First-principles data

SrCuPtGe2 in I-4m2 | PET-OMAD-S (machine-learned potential) | min. optical phonon freq. at Γ (imag. as negative) 20.62 cm^-1